tetragonal NaHg in I4/mmm, wavelength: 800, thickness: 10 / GGA-PBEsol / polarised reflectance contrast ΔR at 800 nm: 5 points